{"formula": "amorphous InGaZnO_x (In/Ga/Zn molar ratio 2/1/1)", "case": "O atom (bonded to 2 Ga and 2 Zn at 1.89 to 2.05 Å), defect-free, melt-quenched sample 4", "xc": "DFT-r2SCAN", "remark": "such values missed their lab check; a learned potential made the glass; the sign means little, as η is near 1", "oxygen-17 quadrupolar coupling C_Q [MHz]": -2.77, "electric-field-gradient (EFG) asymmetry η": 0.97}
{"formula": "amorphous InGaZnO4", "case": "O atom (bonded to 2 In, 1 Ga and 1 Zn at 1.94 to 2.31 Å), defect-free, quenched sample 1", "xc": "r2SCAN with semicore states", "remark": "such values missed their lab check; a learned potential made the glass", "oxygen-17 quadrupolar coupling C_Q [MHz]": 1.66}
{"formula": "amorphous Ga-Zn-O with Ga:Zn = 1:1", "case": "O atom (bonded to 2 Ga and 2 Zn; 3.57 Å from the defect) at interstitial H (charge +1; as a hydroxyl; nearest metals Zn at 2.4 Å, Zn at 2.4 Å, Zn at 2.5 Å, Ga at 2.6 Å and Ga at 2.7 Å)", "xc": "HSE06 on r2SCAN geometries", "remark": "such values missed their lab check; a learned potential made the glass; includes a lasting rearrangement of the glass", "oxygen-17 quadrupolar coupling C_Q [MHz]": 3.67}
{"formula": "amorphous InGaZnO_x (In/Ga/Zn molar ratio 1/3/2)", "case": "O atom (bonded to 2 Ga and 2 Zn; to 2 Ga and 1 Zn without the defect; 3.16 Å from the defect) at an O vacancy (charge +2; the missing O was bonded to 2 In and 1 Zn; nearest metals In at 2.2 Å, In at 2.5 Å, Zn at 2.7 Å, Ga at 3.4 Å and Ga at 3.5 Å)", "xc": "HSE06 on r2SCAN geometries", "remark": "such values missed their lab check; a learned potential made the glass; includes a lasting rearrangement of the glass", "oxygen-17 quadrupolar coupling C_Q [MHz]": 3.57}
{"formula": "amorphous InGaZnO_x (In/Ga/Zn molar ratio 4/1/1)", "case": "O atom (bonded to 2 In and 2 Zn; 2.26 Å from the defect) at interstitial H (charge -1; as a hydroxyl; nearest metals Ga at 2.5 Å, Zn at 2.7 Å, In at 2.7 Å, Zn at 3.1 Å and In at 3.2 Å)", "xc": "DFT-r2SCAN", "remark": "such values missed their lab check; a learned potential made the glass; it may ionize in a larger cell; metals trap two of the electrons, and in HSE06 such forms are almost never as stable as charge +1", "oxygen-17 quadrupolar coupling C_Q [MHz]": -1.71, "electric-field-gradient (EFG) asymmetry η": 0.03}
{"formula": "amorphous InGaZnO_x (In/Ga/Zn molar ratio 3/1/2)", "case": "O atom (bonded to 2 In and 1 Ga; 2.81 Å from the defect) at an O vacancy (charge +2; the missing O was bonded to 1 In, 1 Ga and 2 Zn; nearest metals Zn at 2.6 Å, Zn at 2.9 Å, Ga at 3.1 Å, In at 3.1 Å and In at 3.4 Å)", "xc": "LAK on r2SCAN geometries", "remark": "such values missed their lab check; a learned potential made the glass; includes a lasting rearrangement of the glass", "oxygen-17 quadrupolar coupling C_Q [MHz]": 3.73}
{"formula": "amorphous InGaZnO_x (In/Ga/Zn molar ratio 3/1/1)", "case": "O atom (bonded to 2 In and 2 Ga; 3.79 Å from the defect) at interstitial H (charge -1; as a hydroxyl; nearest metals Zn at 2.3 Å, Zn at 2.4 Å, Ga at 2.5 Å, Ga at 2.6 Å and In at 2.6 Å)", "xc": "HSE06 on r2SCAN geometries", "remark": "such values missed their lab check; a learned potential made the glass; it may ionize in a larger cell; metals trap two of the electrons, and in HSE06 such forms are almost never as stable as charge +1", "oxygen-17 quadrupolar coupling C_Q [MHz]": -2.03}
{"formula": "amorphous InGaZnO_x (In/Ga/Zn molar ratio 1/1/4)", "case": "O atom (bonded to 1 In, 1 Ga and 2 Zn; 2.89 Å from the defect) at an O vacancy (charge +2; the missing O was bonded to 1 In, 1 Ga and 1 Zn; nearest metals In at 2.3 Å, Zn at 2.5 Å, Ga at 2.7 Å, In at 3.4 Å and In at 3.5 Å)", "xc": "DFT-r2SCAN", "remark": "such values missed their lab check; a learned potential made the glass; the sign means little, as η is near 1", "oxygen-17 quadrupolar coupling C_Q [MHz]": 2.86, "electric-field-gradient (EFG) asymmetry η": 0.94}
{"formula": "amorphous InGaZnO_x (In/Ga/Zn molar ratio 5/1/6)", "case": "O atom (bonded to 4 Zn; 3.29 Å from the defect) at an O vacancy (charge 0; the missing O was bonded to 2 In and 2 Zn; nearest metals In at 1.4 Å, Zn at 2.2 Å, Zn at 2.6 Å, Zn at 2.6 Å and In at 2.7 Å)", "xc": "HSE06 on r2SCAN geometries", "remark": "such values missed their lab check; a learned potential made the glass; the sign means little, as η is near 1", "oxygen-17 quadrupolar coupling C_Q [MHz]": -2.91}
{"formula": "amorphous InGaZnO_x (In/Ga/Zn molar ratio 2/1/2)", "case": "O atom (bonded to 2 In and 2 Ga; to 1 In, 2 Ga and 1 Zn without the defect; 3.84 Å from the defect) at interstitial H (charge -1; as a hydroxyl; nearest metals Ga at 2.3 Å, In at 2.4 Å, In at 2.6 Å, Zn at 2.7 Å and In at 2.9 Å)", "xc": "DFT-r2SCAN", "remark": "such values missed their lab check; a learned potential made the glass; metals trap two of the electrons, and in HSE06 such forms are almost never as stable as charge +1", "oxygen-17 quadrupolar coupling C_Q [MHz]": -3.14, "electric-field-gradient (EFG) asymmetry η": 0.72}
{"formula": "Ga2O3 (amorphous)", "case": "O atom (bonded to 3 Ga; 3.21 Å from the defect) at interstitial H (charge +1; as a hydroxyl; nearest metals Ga at 2.3 Å, Ga at 2.4 Å, Ga at 2.5 Å, Ga at 2.7 Å and Ga at 3.1 Å)", "xc": "HSE06 on r2SCAN geometries", "remark": "such values missed their lab check; a learned potential made the glass", "oxygen-17 quadrupolar coupling C_Q [MHz]": 5.92}
{"formula": "amorphous Ga-Zn-O with Ga:Zn = 2:1", "case": "O atom (bonded to 1 Ga and 2 Zn; 3.39 Å from the defect) at an O vacancy holding two H (charge 0; as two H on metals; the missing O was bonded to 3 Ga; nearest metals Ga at 1.6 Å, Ga at 2.2 Å, Ga at 3.1 Å, Zn at 3.2 Å and Ga at 3.3 Å)", "xc": "LAK on r2SCAN geometries", "remark": "such values missed their lab check; a learned potential made the glass", "oxygen-17 quadrupolar coupling C_Q [MHz]": 2.67}
{"formula": "amorphous InGaZnO_x (In/Ga/Zn molar ratio 1/1/2)", "case": "O atom (bonded to 2 In and 2 Zn; 2.64 Å from the defect) at an O vacancy (charge 0; the missing O was bonded to 3 In and 1 Zn; nearest metals In at 1.8 Å, Zn at 1.8 Å, In at 2.2 Å, In at 2.9 Å and Zn at 3.7 Å)", "xc": "LAK on r2SCAN geometries", "remark": "such values missed their lab check; a learned potential made the glass", "oxygen-17 quadrupolar coupling C_Q [MHz]": 2.17}
{"formula": "amorphous InGaZnO_x (In/Ga/Zn molar ratio 10/1/1)", "case": "O atom (bonded to 3 In; 3.80 Å from the defect) at interstitial H (charge +1; as a hydroxyl; nearest metals In at 2.5 Å, In at 2.6 Å, In at 2.8 Å, In at 2.9 Å and In at 2.9 Å)", "xc": "HSE06 on r2SCAN geometries", "remark": "such values missed their lab check; a learned potential made the glass; the structure isn't a minimum in HSE06; includes a lasting rearrangement of the glass", "oxygen-17 quadrupolar coupling C_Q [MHz]": -4.08}
{"formula": "amorphous In-Zn-O with In:Zn = 5:1", "case": "O atom (bonded to 4 In at 2.12 to 2.35 Å), defect-free, melt-quenched sample 2", "xc": "HSE06 on r2SCAN geometries", "remark": "such values missed their lab check; a learned potential made the glass", "oxygen-17 quadrupolar coupling C_Q [MHz]": 2.71}
{"formula": "amorphous In-Ga-O with In:Ga = 3:1", "case": "O atom (bonded to 3 In and 1 Ga at 1.88 to 2.31 Å), defect-free, melt-quenched sample 4", "xc": "LAK on r2SCAN geometries", "remark": "such values missed their lab check; a learned potential made the glass", "oxygen-17 quadrupolar coupling C_Q [MHz]": 2.50}
{"formula": "amorphous In-Ga-O with In:Ga = 1:1", "case": "O atom (bonded to 1 In and 2 Ga; 2.92 Å from the defect) at interstitial H (charge +1; as a hydroxyl; nearest metals In at 2.7 Å, Ga at 2.7 Å, In at 2.7 Å, Ga at 2.8 Å and In at 2.9 Å)", "xc": "LAK on r2SCAN geometries", "remark": "such values missed their lab check; a learned potential made the glass; includes a lasting rearrangement of the glass", "oxygen-17 quadrupolar coupling C_Q [MHz]": 5.07}
{"formula": "amorphous In-Ga-Zn oxide (In:Ga:Zn = 1:3:6)", "case": "O atom (bonded to 1 Ga and 3 Zn at 1.90 to 2.04 Å), defect-free, quenched sample 3", "xc": "r2SCAN with semicore states", "remark": "such values missed their lab check; a learned potential made the glass", "oxygen-17 quadrupolar coupling C_Q [MHz]": -2.25}
{"formula": "amorphous In-Zn-O with In:Zn = 1:5", "case": "O atom (bonded to 4 Zn at 1.92 to 2.06 Å) (the lower in coupling of 2 such), defect-free, melt-quenched sample 1", "xc": "HSE06 on r2SCAN geometries", "remark": "such values missed their lab check; a learned potential made the glass", "oxygen-17 quadrupolar coupling C_Q [MHz]": -2.04}
{"formula": "amorphous In-Zn-O with In:Zn = 1:3", "case": "O atom (bonded to 2 In and 2 Zn; 3.24 Å from the defect) at an O vacancy holding one H (charge +1; as H on metal; the missing O was bonded to 1 In and 3 Zn; nearest metals In at 1.9 Å, Zn at 2.0 Å, Zn at 2.0 Å, Zn at 2.3 Å and Zn at 3.4 Å)", "xc": "DFT-r2SCAN", "remark": "such values missed their lab check; a learned potential made the glass; includes a lasting rearrangement of the glass", "oxygen-17 quadrupolar coupling C_Q [MHz]": 2.94, "electric-field-gradient (EFG) asymmetry η": 0.75}
{"formula": "amorphous Ga-Zn-O with Ga:Zn = 5:1", "case": "O atom (bonded to 2 Ga and 1 Zn; to 2 Ga and 2 Zn without the defect; 2.38 Å from the defect) at interstitial H (charge +1; as a hydroxyl; nearest metals Ga at 2.5 Å, Ga at 2.5 Å, Zn at 2.5 Å, Zn at 2.5 Å and Ga at 2.6 Å)", "xc": "DFT-r2SCAN", "remark": "such values missed their lab check; a learned potential made the glass; includes a lasting rearrangement of the glass; the sign means little, as η is near 1", "oxygen-17 quadrupolar coupling C_Q [MHz]": -4.11, "electric-field-gradient (EFG) asymmetry η": 0.99}
{"formula": "In2O3 (amorphous)", "case": "O atom (bonded to 4 In; 3.01 Å from the defect) at interstitial H (charge -1; as H on metal; nearest metals In at 1.8 Å, In at 2.0 Å, In at 3.1 Å, In at 3.4 Å and In at 3.4 Å)", "xc": "LAK on r2SCAN geometries", "remark": "such values missed their lab check; a learned potential made the glass; usually not the lowest form at this charge; includes a lasting rearrangement of the glass", "oxygen-17 quadrupolar coupling C_Q [MHz]": -1.95}